Computed values

otherwise H-covered Si(001)-2×1, reaction SiH2(g) → SiH2* (addition to dangling bonds; the Si atom bridges the two sites) at the two atoms of one dimer (bare Ge and bare Ge), 2.36 nm² cell
functional: rev-vdW-DF2//r2SCAN+rVV10
remark: not checked against measurements; a structure isn't fully relaxed; other bonds change too; the product isn't quite the equation's
reaction energy (from the separated reactants to the product): -2.23 eV

loss of O⁻ from RuO<sub>2</sub>I on gas-phase electron attachment to leave neutral RuOI
functional: B2GP-PLYP-D3(BJ)//ωB97X-D3(BJ)
remark: not checked against measurements; a ground state's spin is unsure
thermochemical threshold energy at 0 K: 4.14 eV

α-cristobalite SiO2(101) with 4.9 single silanols per nm², Cl atom (in AlClHO; bonded to Al) of the adsorbed product of the step O-AlCl2* + H2O → O-AlCl(OH)* + HCl (earlier: AlCl3 monomer binds at O-H and loses Cl as HCl), coverage 0.61 per nm²
functional: r2SCAN on r2SCAN+rVV10 geometries
remark: the product may have lower forms
Bader charge of Cl (ground state): -0.81 e
Bader charge of Cl (with the core hole, counting its charge): 0.04 e
adsorbate's gain of Bader electrons with the core hole (which overstates the charge transfer): 0.11

Ta<sub>2</sub>B (space group I4/mcm, #140)
functional: rev-vdW-DF2
remark: not checked against measurements; has imaginary modes
harmonic free energy of formation at 200 °C: -0.526 eV/atom
harmonic free energy of formation at 300 °C: -0.523 eV/atom
harmonic free energy of formation at 400 °C: -0.521 eV/atom